Simulation summary

W(110) (clean surface), HfI4 adsorbed on a full inhibitor layer of butylphosphonic acid (bound by BuPO3H2 → PC4H10O3* + ½ H2; 5.4 per nm²), 1.48 nm² supercell by r²SCAN+rVV10 (remark: not checked against measurements) -> molecular E_ads, negative for exothermic adsorption -0.62 eV
amorphous Si₃N₄ with 4.3 NH₂ and 4.3 NH per 100 Å² of surface, (cyclopentadienyl)tris(dimethylamido)hafnium adsorbed on a full inhibitor layer of trichloro(propyl)silane (bound by Si(nPr)Cl3 + H* → SiC3H7Cl2* + HCl; 2.6 per nm²), less one molecule per cell,, 1.16 nm² supercell by HSE06-D3(BJ)//r²SCAN+rVV10 (remark: not checked against measurements; one patch of a glass that a learned potential made; the slab has a lower form) -> molecular E_ads, negative for exothermic adsorption -0.79 eV
amorphous SiO₂ surface with an OH density of 4.1 nm⁻², tetrakis(tert-butoxo)hafnium adsorbed on a full inhibitor layer of (dimethylamino)trimethylsilane (bound by SiMe3(NMe2) + H* → SiC3H9* + C2H7N; 2.8 per nm²), 1.45 nm² supercell by HSE06-D3(BJ)//r²SCAN+rVV10 (remark: not checked against measurements; one patch of a glass that a learned potential made; the slab has a lower form) -> molecular E_ads, negative for exothermic adsorption -0.89 eV
Mo(110) (clean surface), MoCl5 adsorbed on a full inhibitor layer of 2,2,6,6-tetramethyl-3,5-heptanedione (enol) (bound by Hthd → C11H19O2* + ½ H2; 1.3 per nm²), 1.54 nm² supercell by optB88-vdW//r²SCAN+rVV10 (remark: not checked against measurements; its electronic state is in doubt) -> molecular E_ads, negative for exothermic adsorption -5.62 eV
amorphous Al₂O₃ surface with an OH density of 7.2 nm⁻², MoO2Cl2 adsorbed on a full inhibitor layer of butylphosphonic acid (bound by BuPO3H2 + OH* → PC4H10O3* + H2O; 5.4 per nm²), less one molecule per cell,, 1.11 nm² supercell by ωB97M-V//r²SCAN+rVV10 (remark: not checked against measurements; includes a rearrangement of the surface; one patch of a glass that a learned potential made; the reference layer relaxed to a lower form; the slab has a lower form) -> molecular E_ads, negative for exothermic adsorption -1.37 eV
Ru(0001) (clean surface), (ethylcyclopentadienyl)(pyrrolyl)ruthenium adsorbed on a full inhibitor layer of acetic acid (bound by AcOH → C2H3O2* + ½ H2; 7.6 per nm²), less one molecule per cell,, 1.57 nm² supercell by rev-vdW-DF2//r²SCAN+rVV10 (remark: not checked against measurements) -> molecular E_ads, negative for exothermic adsorption -0.52 eV
clean TiN(100), H2 adsorbed on a full inhibitor layer of ethanol (bound by EtOH → C2H5O* + ½ H2; 6.7 per nm²), 1.78 nm² supercell by r²SCAN+rVV10 (remark: this method missed its lab check on layers' densities and losses) -> molecular E_ads, negative for exothermic adsorption -0.04 eV